First-principles data

CoNiAg2Cu4 (space group P4/nmm), superlattice period 2 + 2 | EAM (force field) | bulk modulus K 118 GPa
tungsten(IV) selenide, free-standing 2D crystal, double layer, 180° relative rotation, Se facing a hollow of the other layer | r²SCAN | CBM depth below vacuum 3.6 eV
BSb, sheet | rev-vdW-DF2 | unit-cell edge length a 3.721 Å | mean nearest-neighbour distance 2.148 Å | z_max − z_min of the atomic positions 0.000 Å
Ti2Te2P, free-standing 2D crystal | LDA (remark: doubtful: it includes the strain energy of another functional's geometry) | E_f -0.9 eV per atom
SnGeTeSe (space group Pm) | rev-vdW-DF2 | V/N 28 Å³/atom
TaMoS4 (space group Cm) | rVV10 | E_f -1.1 eV per atom
fcc Ir (space group Fm-3m) | PBE | unit-cell edge length a 3.872 Å | volumetric mass density 21.99 g/cm3 | mean nearest-neighbour distance 2.738 Å | mean separation ⟨d⟩ between iridium and its 12 closest neighbors 2.738 Å [measured: a = 3.839 Å (293 K), density = 22.65 g/cm³ (fcc, 0 K)]
ScInO3 (space group P3m1), 3 + 3 superlattice | PBEsol | E_f -2.5 eV per atom
NbNBr, sheet, two layers, turned 180°, Br over Br | LDA | near-Fermi-level density of states (DOS, window half-width ≈ 0.2 eV) 1.248 states/eV per atom
SbGaSe2Te, sheet, two layers, parallel, Se over Se | PBEsol+D3 (remark: doubtful) | electron work function 4.1 eV
ZnCdHg2S4 (space group Pm), superlattice period 1 + 1 | PET-MAD-S 1.6 (machine-learned potential) | E_f -0.6 eV per atom
GeBi2SeTe3, free-standing 2D crystal, two monolayers stacked with a 180° twist, tellurium above selenium | PBEsol (remark: doubtful) | electron work function 4.2 eV